DFT results

crystal; symmetry; system; method; remark; result
one Ca atom on free-standing graphene with a six-atom hole (one ring); -; where it lands; r2SCAN+rVV10; -; "Q_B(Ca) 1.58 e; Hirshfeld magnetic moment of Ca 0.07 μ_B; total spin magnetic moment 1.09 μ_B; shortest Ca-C distance 2.75 Å"
an extra Ca atom in amorphous silicon oxycarbide with 9% C and no H; -; charge +2, mean over cells; r2SCAN; the glass is a bond-switching model; "Q_Bader(Ca) at the saddle point of the migration path 1.73 e; total magnetic moment at the transition state of migration 0 μ_B; Ca nearest-neighbor distance at the top of the migration barrier 2.27 Å; E_strain of the glass (transition state of migration) 1.51 eV"
one Ca atom on free-standing monolayer h-BN with a four-atom hole (one N and its three neighbours); -; where it lands; r2SCAN+rVV10; -; "Q_B(Ca) 1.63 e; Hirshfeld magnetic moment of Ca 0.04 μ_B; total spin magnetic moment 4 μ_B; shortest Ca-N distance 2.51 Å; shortest Ca-B distance 2.85 Å"
GaAs; F-43m; Ca on Ga's site at the intrinsic stacking fault on (111), charge -1; r2SCAN (VASP); -; "Bader charge on Ca at the site closest to the fault plane 1.4 e; d_min(Ca–As) at the site closest to the fault plane 2.740 Å; distance of the Ca atom from its nominal position when occupying the site nearest the fault plane 0.08 Å; Bader charge of Ca far from the fault 1.4 e; shortest Ca–As bond length far from the fault 2.729 Å; off-center displacement of Ca far from the fault 0.04 Å"
AlN; P63mc; Ca on Al's site at the I1 stacking fault on (0001), charge -1; r2SCAN; -; "Bader charge on Ca at the site closest to the fault plane 1.41 e; nearest-neighbor distance of Ca on the site nearest the fault plane 2.192 Å; Bader charge of Ca far from the fault 1.41 e; Ca nearest-neighbour distance far from the fault plane 2.19 Å"
single Ca atom on suspended single-layer GaSe with one V_Se in the top face; -; adatom arriving from the upper side, at its relaxed position; r2SCAN+rVV10; -; "Q_B(Ca) 1.47 e; Hirshfeld magnetic moment of Ca 0.00 μ_B; total spin magnetic moment 0 μ_B; shortest Ca-Se distance 2.69 Å; shortest Ca-Ga distance 2.90 Å"
sp²-bonded amorphous BN with a single Ca interstitial; -; q = 0 e, averaged over the simulation cells; r2SCAN; the glass is a bond-switching model; "Q_Bader(Ca) at the saddle point of the migration path 1.50 e; total magnetic moment at the transition state of migration 0 μ_B; Ca nearest-neighbor distance at the top of the migration barrier 2.32 Å; E_strain of the glass (transition state of migration) 2.52 eV"
extra Ca atom in organosilicate glass (SiCOH) with CH2 as a quarter of its bridges; -; in the 0 charge state, mean over the most stable site of each cell; r2SCAN; the glass is a bond-switching model; "Q_B(Ca) 1.62 e; total spin magnetic moment 0 μ_B"